Calculations on substitutional P on the N site at the 180° domain wall lying in the (101̄0) plane of wurtzite AlN (the zigzag inversion boundary IDB*, charge 0, one defect per 185 Å² of wall) with r²SCAN+rVV10 yield a shortest bond length of P at its most favorable position at the domain wall of 2.18 Å, a QTAIM (Bader) net charge of P at its lowest-energy position at the domain wall of -2.37 e, a d_min(P) in the preferred domain of 2.18 Å and a P Bader charge in the more stable domain of -2.37 e.